## Hf$_2$CrGa$_3$ in #57
PBE results
E$_{form}$: -0.33 eV per atom